Simulation summary

crystal, space group, case, functional, remark, ¹⁷⁷Hf principal hyperfine coupling constant (smallest in magnitude) [MHz], hafnium-177 hyperfine interaction tensor eigenvalue with the middle absolute value [MHz], ¹⁷⁷Hf A-tensor eigenvalue of largest magnitude [MHz]
monoclinic HfO2, P21/c, "interstitial F next to interstitial H, charge -1, spin 1/2, about C1 symmetry, nucleus: Hf with 7 O at 2.08 to 2.27 Å and 1 H at 2.42 Å, with the most spin", HSE06, "hardly checked against measurements for such a metal; this charge is never the stable one; the orbital term is left out, and may be large; the isotropic part lacks core polarization", -7.59, -21.8, -31.3